DFT results

| Compound | Space group | Case | Functional | Result |
|---|---|---|---|---|
| ordered Hf0.25Zr0.75Se3 | Cm | +1.5% uniaxial strain along [010] | r²SCAN+D3(BJ) | computed lowest direct band-gap energy E_dir 1.001 eV |
| BeCd3S4 | I-42m | +1% uniaxial strain along [110] | PBEsol0 | computed lowest direct band-gap energy E_dir 3.214 eV |
| AgCl3 | R-3m | - | AM05 | computed lowest direct band-gap energy E_dir 0.593 eV |
| SrGeBr6 | Fm-3m | - | PBEsol+D3(BJ)-ATM | computed lowest direct band-gap energy E_dir 0.272 eV |
| KBaP | F-43m | -1.2% biaxial strain in the (110) plane | QSGW | computed lowest direct band-gap energy E_dir 2.534 eV |
| zinc-blende BeS | - | +2% biaxial strain in the (001) plane | RS-DDH | computed lowest direct band-gap energy E_dir 6.989 eV |
| MgLi2TiS4 | I-42m | - | HSE | computed lowest direct band-gap energy E_dir 3.500 eV; hole eff. mass (directional harmonic avg.) 1.461 mₑ |
| AuSbS2 | Pnma | - | M06-SX | computed lowest direct band-gap energy E_dir 1.679 eV; median optical excitation energy 4.247 eV |